Simulation summary

| Formula | Space group | System | Method | Remark | Result | lab value |
|---|---|---|---|---|---|---|
| PdHf2O6 | Pca21 | - | r²SCAN | - | formation energy -2.64 eV/atom | - |
| tetragonal BaTi4Cu2 | P4/mmm, no. 123 | - | r²SCAN | the magnetic order is undecided | largest atomic moment 0.09 μB; magnetisation 0.01 T; size of the spin polarisation at Fermi level 6 % | - |
| Th3IrH4O4 | Amm2 | - | r²SCAN | - | density 10.97 g/cm³; energy above competing phases 35 meV/atom; cohesive energy 6.13 eV/atom; states at Fermi level 0.23 per eV per atom | - |
| monoclinic MgSiO3 | Cc, no. 9 | - | DD-r2SCANH | - | computed band gap 8.93 eV | MgSiO3 (enstatite, Pbca): band gap 8.8 eV (300 K, normal-incidence specular reflectance) |
| trigonal SnGeTe3 (10-13) surface | P-31m, no. 162 | - | r2SCAN+rVV10 | - | surface energy 0.29 J/m2 | - |
| rhombohedral Ni3TiTe5 | R-3m, no. 166 | - | r2SCAN+rVV10 | - | volume 22.1 Å³/atom | - |
| Zr2I3Br | Pmn21 | - | r2SCAN+rVV10 | - | formation energy -1.15 eV/atom | - |
| monoclinic GaS2 | P21, no. 4 | - | r2SCAN+rVV10 | - | formation energy -0.54 eV/atom | - |
| WC-type MoN | P-6m2 | - | r²SCAN | - | net magnetic moment 0.00 μB/atom | - |
| rhombohedral Al4Mo6O15 | R-3c, no. 167 | - | r2SCAN+U | - | volume 10.5 Å³/atom | - |
| Ba3B16O8 | C2 | - | r²SCAN | - | volume 10.9 Å³/atom | - |
| tetragonal Nb2Tc (102) surface | I4/mmm, no. 139 | - | r²SCAN | - | surface energy 2.92 J/m2 | - |
| monoclinic Ca3NbO5 | P21/c, no. 14 | NM calculation | r²SCAN | - | density 4.15 g/cm³; cohesive energy 6.09 eV/atom | - |
| Y3Ni3Fe2O12 | Ia-3d | - | r2SCAN+U | - | density 5.32 g/cm³; energy above competing phases 78 meV/atom | - |
| tetragonal La2NbO4 | I-4m2, no. 119 | - | r²SCAN | - | volume 16.6 Å³/atom | - |
| orthorhombic PdTa2O6 | Immm, no. 71 | - | r2SCAN+rVV10 | - | density 8.57 g/cm³; cohesive energy 6.74 eV/atom | - |
| spinel MgCr2S4 | - | - | r²SCAN | - | shear modulus 36 GPa; Young's modulus 94 GPa | - |
| monoclinic Ba5Zr2P3 | P2/m, no. 10 | - | r²SCAN | - | density 3.84 g/cm³; energy above competing phases 90 meV/atom; cohesive energy 4.06 eV/atom; states at Fermi level 0.43 per eV per atom | - |
| Ag2Ir2O5 | R-3m | - | r²SCAN | - | formation energy -0.43 eV/atom | - |
| tetragonal CrGaGe | P4/nmm, no. 129 | - | r²SCAN | - | net magnetic moment 0.88 μB/atom | - |
| triclinic ZnSn2SiO5 | P-1, no. 2 | - | r2SCAN+rVV10 | - | density 4.89 g/cm³; energy above competing phases 121 meV/atom; cohesive energy 5.00 eV/atom | - |
| orthorhombic ZnNiRuO4 | Imm2, no. 44 | - | r2SCAN+U | - | largest atomic moment 1.63 μB; magnetisation 0.00 T; size of the spin polarisation at Fermi level 100 %; lead of parallel spins over the best other order -76 meV per magnetic atom | - |
| monoclinic HfInBiSe | Cm, no. 8 | NM calculation | r2SCAN+rVV10 | - | volume 25.0 Å³/atom | - |
| orthorhombic TiTaMn6 | Pmm2, no. 25 | double counting: fixed, bands: r2scan, kelvin: 600 | r2SCAN+DMFT at 600 K with a fixed double counting | - | magnetic ions' share of the states at the poorer edge of the gap by DMFT, taken as 0 if there is no gap or a wide band sets it 0.00 % | - |